Calculations on Ru(C2H5)Cp(CO)2 adsorbed on Ru(0001) precovered with 3.1 C2H5 per nm² (1.59 nm² cell) with rev-vdW-DF2 (remark: this method missed its lab check on clean surfaces) yield an adsorption energy (negative if bound) of -2.73 eV and a change in adsorption energy from the clean surface (positive if weaker) of 0.08 eV.
With RPA@PBEsol//r2SCAN+rVV10, we obtain for NH3 adsorbed on OH-terminated Si(111), with one OH on each top Si atom (coverage 0.87 × 10¹⁴ cm⁻², molecular state) (remark: not checked against measurements; an idealized termination) an adsorption energy (negative if bound) of -0.58 eV.